monoclinic Cs2TlNd3Te6 in #12 / r²SCAN+rVV10 (remark: 4f moments left out) / net spin moment 0.0 Bohr magnetons per atom